Computed values

Tetrakis(dimethylamido)hafnium adsorbed on a full inhibitor layer of trimethoxy(propyl)silane (bound by Si(nPr)(OMe)3 → SiC5H13O2* + CH3O*; 1.7 per nm²), less one molecule per cell, on clean TiN(100) (10 Pa gas pressure, 1.78 nm² cell) was studied in transition-state theory on optB88-vdW//r2SCAN+rVV10 (remark: not checked against measurements; its electronic state is in doubt; with estimated vibrations), where its base-10 logarithm of the equilibrium fractional coverage of the intact adsorbate at 250 °C, without reactions equals -3.8.
Within transition-state theory on rev-vdW-DF2//r2SCAN+rVV10, H2 adsorbed on amorphous Al2O3 (7.2 OH/nm²) after the reaction O-H* + Ru(PhEt)(Et-chd) → O-Ru(PhEt)(Et-chd·H)* (10 Pa gas pressure, 1.11 nm² cell) (remark: not checked against measurements; one patch of a glass that a learned potential made; the slab has a lower form) is found to have a base-10 logarithm of the equilibrium fractional coverage of the intact adsorbate at 250 °C, without reactions of -7.4.
MoCl5 adsorbed on α-cristobalite SiO2(101) slab terminated by single silanols at a coverage of 4.9 nm⁻² (10 Pa gas pressure, 1.63 nm² cell) was studied in transition-state theory on HSE06-D3(BJ)//r2SCAN+rVV10 (remark: not checked against measurements; includes a surface proton's move), where its base-10 logarithm of the equilibrium fractional coverage of the intact adsorbate at 250 °C, without reactions equals -3.6.
Within transition-state theory on optB88-vdW//r2SCAN+rVV10, HfI4 adsorbed on a full inhibitor layer of pyridine (bound by pyridine → pyridine*; 2.5 per nm²), less one molecule per cell, on bare Ru(0001) (1.57 nm² cell, gas at 10 Pa) (remark: not checked against measurements; the inhibitors move aside, over an unknown barrier; with estimated vibrations) is found to have a base-10 logarithm of the equilibrium fractional coverage of the intact adsorbate at 250 °C, without reactions of 0.0.
Within transition-state theory on ωB97M-V//r2SCAN+rVV10, tetrakis(ethylmethylamido)hafnium adsorbed on a full inhibitor layer of acetylacetone (enol) (bound by Hacac + OH* → C5H7O2* + H2O; 3.3 per nm²) on a-HfO2 (6.7 OH/nm²) (10 Pa gas pressure, 1.19 nm² cell) (remark: not checked against measurements; crowded by its periodic images; one patch of a glass that a learned potential made; with estimated vibrations) is found to have a base-10 logarithm of the equilibrium fractional coverage of the intact adsorbate at 250 °C, without reactions of -9.1.
Within transition-state theory on HSE06-D3(BJ)//r2SCAN+rVV10, bis(cyclopentadienyl)ruthenium adsorbed on wurtzite CoO(0001) with 5.7 bridging OH per nm² (a model of cobalt's native oxide) (1.40 nm² cell, gas at 10 Pa) (remark: not checked against measurements) is found to have a base-10 logarithm of the equilibrium fractional coverage of the intact adsorbate at 250 °C, without reactions of -5.7.
Tricarbonyl(cycloheptatriene)molybdenum adsorbed on a full inhibitor layer of acetic acid (bound by AcOH + NH2* → C2H3O2* + NH3; 4.3 per nm²), less one molecule per cell, on amorphous Si3N4 with 4.3 NH2 and 4.3 NH per nm² (1.16 nm² cell, gas at 10 Pa) was studied in transition-state theory on r2SCAN+rVV10 (remark: not checked against measurements; one patch of a glass that a learned potential made; the slab has a lower form; with estimated vibrations), where its base-10 logarithm of the equilibrium fractional coverage of the intact adsorbate at 250 °C, without reactions equals -6.6.
MoOF4 adsorbed on a full inhibitor layer of (dimethylamino)trimethylsilane (bound by SiMe3(NMe2) → SiC5H14N* + ½ H2; 2.0 per nm²), less one molecule per cell, on bare W(110) surface (10 Pa gas pressure, 1.48 nm² cell) was studied in transition-state theory on optB88-vdW//r2SCAN+rVV10 (remark: not checked against measurements; with estimated vibrations), where its base-10 logarithm of the equilibrium fractional coverage of the intact adsorbate at 400 °C, without reactions equals 0.0.
Within transition-state theory on optB88-vdW//r2SCAN+rVV10, tetrakis(dimethylamido)hafnium adsorbed on a full inhibitor layer of acetylacetone (enol) (bound by Hacac → C5H7O2* + H*; 2.6 per nm²) on bare C54 TiSi2(001) surface (10 Pa gas pressure, 1.57 nm² cell) (remark: not checked against measurements; the slab has a lower form; with estimated vibrations) is found to have a base-10 logarithm of the equilibrium fractional coverage of the intact adsorbate at 250 °C, without reactions of -7.7.
Within transition-state theory on rev-vdW-DF2//r2SCAN+rVV10, HfCl4 adsorbed on a full inhibitor layer of ethanol (bound by EtOH → C2H5O* + ½ H2; 4.2 per nm²) on bare Pt(111) surface (10 Pa gas pressure, 1.67 nm² cell) (remark: not checked against measurements; the reference layer relaxed to a lower form; with estimated vibrations) is found to have a base-10 logarithm of the equilibrium fractional coverage of the intact adsorbate at 250 °C, without reactions of -1.9.
MoCl5 adsorbed on a full inhibitor layer of butanethiol (bound by BuSH + OH* → C4H9S* + H2O; 2.7 per nm²), less one molecule per cell, on a-TiO2 (4.1 OH/nm²) (10 Pa gas pressure, 1.46 nm² cell) was studied in transition-state theory on rev-vdW-DF2//r2SCAN+rVV10 (remark: not checked against measurements; one patch of a glass that a learned potential made; with estimated vibrations), where its base-10 logarithm of the equilibrium fractional coverage of the intact adsorbate at 400 °C, without reactions equals -2.9.
MoO2Cl2 adsorbed on a full inhibitor layer of aniline (bound by aniline + OH* → C6H6N* + H2O; 2.3 per nm²), less one molecule per cell, on hydroxylated m-ZrO2(-111) with 4.5 × 10¹⁴ bridging OH/cm² (10 Pa gas pressure, 1.33 nm² cell) was studied in transition-state theory on optB88-vdW//r2SCAN+rVV10 (remark: not checked against measurements; with estimated vibrations), where its base-10 logarithm of the equilibrium fractional coverage of the intact adsorbate at 400 °C, without reactions equals -0.2.